- α-cristobalite SiO2(101) with 4.9 NH2 per nm², surface N atom (bonded to 2 H and Si, and to Hf of the adsorbate; donating an H bond to N; 0.4 Å below the adsorbate-free surface's top heavy atom) beside the adsorbed product of the step N-H* + Hf(NEtMe)4 → N-Hf(NEtMe)3* + HNEtMe, coverage 0.61 per nm²: r²SCAN on r²SCAN+rVV10 geometries (remark: one of several forms of this termination; the surface is metastable, as it has a lower form; the product may have lower forms) Bader charge of N (ground state) -1.65 e, Bader charge of N (with the core hole, counting its charge) -1.44 e
- gaseous Ru(PhEt)(chd)⁻, doublet, anion of: (1,3-cyclohexadiene)(ethylbenzene)ruthenium: ωB97X-D3(BJ) (remark: the ion is at best metastable) Hirshfeld charge on the Ru atom 0.35 e, Hirshfeld charge on the ethylbenzene ligand -0.69 e, Hirshfeld charge on the 1,3-cyclohexadiene ligand -0.67 e, Hirshfeld spin population on the Ru atom 0.14, Hirshfeld spin population on the ethylbenzene ligand 0.80, Hirshfeld spin population on the 1,3-cyclohexadiene ligand 0.06
- otherwise H-terminated Si(110), band of the Si-Cl stretch of Cl bonded to Si (mixed with the motion of the slab's own bonds; one mode per cell) at the reacting site before the step Cl* + H* → HCl(g) (at two bonded surface atoms (Si-Cl and Si-H)), in-plane cell area of 1.3 nm²: r²SCAN+rVV10 (remark: not checked against measurements; this method's intensities are noisy on Si and Ge, and weak ones by twofold or more) infrared intensity (per cell, field normal to the surface) 14 km/mol
- indium gallium zinc oxide (space group P2/m), Mn_Ga defect, ordered cation distribution, stable (not metastable) configuration for each charge state: r²SCAN (remark: the supercell may bias an open shell's anisotropy; not checked against measurements) lowest principal value of the elastic dipole (positive if it expands the crystal) (charge +1, Fermi level at the valence band top) -1.6 eV, middle principal value of the elastic dipole (positive if it expands the crystal) (charge +1, Fermi level at the valence band top) 1.2 eV, highest principal value of the elastic dipole (positive if it expands the crystal) (charge +1, Fermi level at the valence band top) 2.2 eV
- F2 adsorbed on bare monoclinic HfO2(-111), coverage 0.76 per nm², reacted: split into 2 × F (on Hf), 1 F-F bond opened: rev-vdW-DF2//r²SCAN+rVV10 (remark: not checked against measurements) reactive adsorption energy from the gas (negative if exothermic) -3.62 eV
- CsCl-structured ScAl(110) dosed with 7.8 O atoms per nm² at random positions and annealed, mean over 2 configurations, 128 Å² surface unit cell: LAK + Boltzmann transport (remark: the same calculation in r2SCAN missed its lab check on pure metals; the bare face reconstructs in this cell) diffuseness 1 - p of electron scattering (share of drift momentum lost, 0 if specular) 0.538, added resistivity times thickness per surface of a thick film (averaged over current directions) 20.70 μΩ cm nm, added resistivity times thickness per surface of a thick film (current along [001]) 20.19 μΩ cm nm, added resistivity times thickness per surface of a thick film (current along [1-10]) 21.20 μΩ cm nm
- bare W(110), reaction HfCp(NMe2)3 → Hf(C5H5)(NMe2)2* + NMe2* (HfCp(NMe2)3 = (cyclopentadienyl)tris(dimethylamido)hafnium) at a full inhibitor layer of 2,2,6,6-tetramethyl-3,5-heptanedione (enol) (bound by Hthd → C11H19O2* + ½ H2; 1.3 per nm²), 1.48 nm² cell: optB88-vdW//r²SCAN+rVV10 (remark: not checked against measurements; from a constrained structure, not a true saddle; the inhibitors move aside, over an unknown barrier) transition-state energy (relative to the separated reactants) 2.54 eV, activation barrier (from the adsorbed state) 3.47 eV, shift of the transition-state energy by the inhibitor (inhibited less uninhibited surface, each at its best site) 4.77 eV
- near-interfacial V_O center in the Al₂O₃ (amorphous)/β-Ga₂O₃(-201) stack, 6.0 Å into the β-Ga2O3 from interface 2, at a site bonded to 4 Ga: HSE (remark: one site in one model; this method missed its lab check; includes rebonding) mass-weighted displacement ΔQ between the charge states (+2/0) 14.4 amu^½ Å
- MoH₂ adsorbate on Mo(321): rev-vdW-DF2 net Bader charge on the adsorbate -0.74 e, work function change on adsorption (one adsorbate per 1.11 nm²) -0.02 eV, highest harmonic wavenumber of the adsorbate 1106 cm-1
- single Ru adatom atop a coherently strained Ir monolayer on Ru(0001): transition-state theory on RPBE with r²SCAN+rVV10's prefactor (remark: not checked against measurements; functionals disagree on its spin; the added element's arrangement is assumed) rate per path of hopping in the easiest direction (25 °C) 3e+07 s⁻¹, rate per path of hopping in the easiest direction (100 °C) 2.9e+08 s⁻¹, rate per path of hopping in the easiest direction (250 °C) 3.8e+09 s⁻¹, rate per path of hopping in the easiest direction (400 °C) 1.6e+10 s⁻¹
- reaction Al(acac)(CH3)* → Al(CH3)* + acac* on Al-terminated θ-CuAl2(001), acac: acetylacetonate: harmonic transition-state theory on rev-vdW-DF2 (remark: this method missed its lab check on barriers; the surface itself rearranges) log10 of the forward rate constant in s⁻¹ (200 °C) 0.6, log10 of the forward rate constant in s⁻¹ (300 °C) 2.8, log10 of the forward rate constant in s⁻¹ (400 °C) 4.4, log10 of the backward rate constant in s⁻¹ (300 °C, per site at unit coverages) 6.5
- H at the Σ9 (111)/(-1-15)[1-10] asymmetric tilt grain boundary in fcc Cu, one solute atom per 1.00 nm²: RPBE (remark: the same calculation in r2SCAN missed its lab check) segregation energy from an interstitial site in bulk Cu (negative if bound) (most stable site) -0.08 eV
- H₂SO₄-induced splitting of Al(OH)₂(H₂O)-OAl(OH)₂(H₂O) (Al₂O₃ model cluster) at its Al–O bond under aqueous conditions, with 3 extra waters treated explicitly, 1 mol L⁻¹ preassembled etchant, metal first coordinates the incoming group: PBE0-D3(BJ)/SMD//B3LYP-D4 (remark: this method missed its lab check; the change with temperature is unreliable; the metal has fewer neighbors than in many solids, so may react far more easily than its film; the metal may hold too few waters; ωB97M-V's barriers on metals are below measured ones; forms with a further bridge, which can be much lower, were left out) log10 of the Eyring rate per bond in s⁻¹ (80 °C, 1 mol/L of preassociated etchant) 3.5, log10 of the Eyring rate per bond in s⁻¹ (160 °C, 1 mol/L of preassociated etchant) 4.9
- beta-Si3N4 (space group P63/m), Zn on Si's site, net spin 1 μB at charge -1 and 0 μB at charge -2: DD-r²SCAN (remark: from an extrapolated curve; such barriers missed their lab check, and real ones can be far lower) classical capture barrier from the configuration-coordinate curves (hole capture at charge -2) 0.56 eV
- 8-cation-layer CeO₂(110) slab (fluorite, Fm-3m) in vacuum, uncapped, biaxial strain: -2%: r²SCAN+rVV10 (remark: not checked against measurements) mean bond length in cation layer 1 (counted from the surface, mean of both faces) 2.263 Å, mean bond length in cation layer 2 (counted from the surface, mean of both faces) 2.334 Å, mean bond length in cation layer 3 (counted from the surface, mean of both faces) 2.332 Å, mean bond length in cation layer 4 (counted from the surface, mean of both faces) 2.334 Å
- CH₂CH* dissociation to CH₂* and CH* on the silicon-terminated (021) surface of C49-phase TiSi₂ (a < c < b setting): RPBE//rev-vdW-DF2 (remark: the barrier may be too low, as DFT didn't follow the whole path) activation barrier from the adsorbed reactant 1.01 eV
- fluorinated α-phase Al₂O₃(0001) with 10.2 F per square nanometre, reaction Al(HCOO)3* → Al vacancy + Al(HCOO)3(g) at a top Al atom (originally bonded to 3 F and 3 O), reconstructed surface, 1.37 nm² cell: r²SCAN+rVV10 (remark: not checked against measurements; the starting site has a lower form; the surface has many rebuilt forms, and lower ones may exist) desorption energy of the etch product 5.63 eV
- dangling bond of C3≡Si• type near the SiO₂ interface with both polar faces of 4H-SiC (model 3), 0.6 Å into the 4H-SiC from interface 1, the Si face, (0001), of 4H-SiC against SiO2, total charge +1, reaction: Si-H + H on an anion → bare Si + H2: HSE (remark: one path at one site in one model; the reactants have a lower arrangement; this method missed its lab check) forward barrier 0.80 eV, reaction energy (final less initial state) 0.34 eV
- amorphous In-Ga-Zn oxide (In:Ga:Zn = 1:3:6), Zn atom (bonded to 5 O at 1.97 to 2.47 Å), defect-free, quenched sample 1: HSE06 on r²SCAN geometries (remark: such values missed their lab check; a learned potential made the glass) quadrupole coupling C_Q of ⁶⁷Zn -22.1 MHz
- amorphous Ga2O3, O atom (bonded to 4 Ga; 3.92 Å from the defect) at an O vacancy holding one H (charge +1; as H on metal; the missing O was bonded to 4 Ga; nearest metals Ga at 1.8 Å, Ga at 2.1 Å, Ga at 2.2 Å, Ga at 2.3 Å and Ga at 3.4 Å): HSE06 on r²SCAN geometries (remark: such values missed their lab check; a learned potential made the glass; the sign means little, as η is near 1) quadrupole coupling C_Q of ¹⁷O -2.21 MHz
- amorphous oxide of Ga and Zn in the atomic ratio 2:1, O atom (bonded to 2 Ga and 1 Zn; 2.85 Å from the defect) (the lower in coupling of 2 such) at an O vacancy holding two H (charge 0; as two H on metals; the missing O was bonded to 3 Ga; nearest metals Ga at 1.6 Å, Ga at 2.2 Å, Ga at 3.1 Å, Zn at 3.2 Å and Ga at 3.3 Å): LAK on r²SCAN geometries (remark: such values missed their lab check; a learned potential made the glass) quadrupole coupling C_Q of ¹⁷O 3.01 MHz
- clean (100)-oriented TiN surface, tricarbonyl(trimethylenemethane)ruthenium adsorbed on a full inhibitor layer of pyridine (bound by pyridine → C5H4N* + ½ H2; 4.5 per nm²), less one molecule per cell,, 1.78 nm² periodic slab, gas held at 10 Pa: transition-state theory on r²SCAN+rVV10 (remark: not checked against measurements; with estimated vibrations) log10 of the equilibrium fractional coverage by the intact molecule, ignoring reactions (250 °C) -9.9
- pre-reaction complex of the gas-phase silylation MoBr₄ + SiH₄ → Mo(SiH₃)Br₃ + HBr, triplet state: ωB97X-D3(BJ) Mo-Br distance (bond that the reaction breaks) 2.38 Å, Mo-Br Mayer bond order (bond that the reaction breaks) 1.16, H-Si distance (bond that the reaction breaks) 1.51 Å, H-Si Mayer bond order (bond that the reaction breaks) 0.68, Mo-Si distance (bond that the reaction forms) 3.16 Å, Mo-Si Mayer bond order (bond that the reaction forms) 0.19
- wurtzite AlN with Zn on 8.33% of the cation sites and Si on 8.33% of the cation sites, (0001) film at +2% biaxial strain, one quasi-random Al40Zn4Si4N48 cell: r²SCAN+rVV10 effective coordination number of N 3.8, mean bond length of N 1.896 Å